Simulation summary

Pb4HfSnSb2O13 (Cm) by DFT-PBEsol => mean distance from Hf to its 6 nearest neighbours 2.066 Å, mean distance from Sn to its 6 nearest neighbours 2.072 Å
C40 NbSi2 (P6422), (0001) surface, 4.4 Å film by MACE-MPA-0 (machine-learned potential) (remark: doubtful) => surface energy 1.83 J/m²
TiNbO4, (010) slab, t_film ≈ 10 Å, surface ∥ parent {110}_tet, Se replacing the outermost O by DFT-r2SCAN => work function 4.68 eV
4H-SiC (10-10) (P6_3mc), H-capped slab of thickness 8.0 Å by HSE06@PBE => ionization energy 5.65 eV